Sb4SeTe5 [Imm2], neutral Se-on-Te antisite (site 4 of 5), 30-atom cell, from the pure elements by GGA-PBEsol => ΔEf -0.01 eV
AlNb2W5 [Pm] by MACE-MPA-0 (machine-learned potential) => GH 91.60 GPa, polycrystalline Young's modulus (Hill) 247.2 GPa, largest normal-mode wavenumber at the simulation cell's Brillouin-zone center 281.5 1/cm, isotropic Poisson ratio (VRH) 0.349, polycrystalline longitudinal elastic wave velocity vl 5.238 km s⁻¹, polycrystalline shear wave velocity 2.521 km s⁻¹
V7Mo2 [C2/m], (100) surface, 4.5 Å film by HISS => theoretical VBM–CBM gap 0.00 eV
Sn2HgS3 [I4/mmm], neutral Sn-on-S antisite (next to 4 Hg and 2 Sn), 30-atom cell, from the pure elements by MACE-MPA-0 (machine-learned potential) => ΔEf -0.61 eV
SrSiV₂O₈ [#147], (10-10) surface, t_film = 13.8 Å by HSE06 => ionization energy 9.36 eV
VNi₂Al [#123], neutral vanadium monovacancy (v_{V}), 32-site supercell, all Δμ = 0 relative to the elemental phases by PET-OMat-S (machine-learned potential) => ΔEf 2.37 eV
Ti₄VFe₅ [#123], (110) surface, t_film = 8.2 Å by r²SCAN (remark: doubtful) => density of states within about 0.2 eV of the Fermi energy 0.747 states/eV per atom, spin polarization near the Fermi level -32.10 %, largest single-site spin moment (m_max) 2.608 μ_B
SrNi₄In₂ [#140] by SevenNet-0 (machine-learned potential) => formation enthalpy -0.21 eV/atom